Computed values

LaPt4Al (space group Cmmm, No. 65)
functional: r²SCAN
volume: 18.3 Å³ per atom